Computed values

r2SCAN predicts that a Zn atom (neighbours O at 1.85, 1.86 and 2.04 Å; nearest metal Ga at 2.94 Å; 2.52 Å from the defect) at an O vacancy (charge +2; the missing O was bonded to 2 In, 1 Ga and 1 Zn; nearest metals Zn at 2.5 Å, In at 2.5 Å, Ga at 2.7 Å, In at 2.8 Å and Zn at 3.1 Å) in amorphous-phase InGaZnO4 (remark: not checked against measurements; a learned potential made the glass; without the cell's charged background, about 0.2 eV higher per unit of positive charge; with the core hole its sign may differ) has an initial-state ΔBE(Zn 1s) vs. the Zn mean in the defect-free film of 0.67 eV and an initial-state Zn 1s core-level shift (CLS) from the same atom's binding energy in the pristine structure of 0.87 eV.
HSE06 predicts that F on O's site next to interstitial H in α-quartz SiO2 (P3221) (charge +1, spin 1/2, about C1 symmetry, nucleus: O with 2 Si at 1.57 to 1.62 Å, 2.25 Å from the atom with the most spin) (remark: this charge is never the stable one) has a p-orbital spin population in the atom's PAW sphere of 0.044 electrons.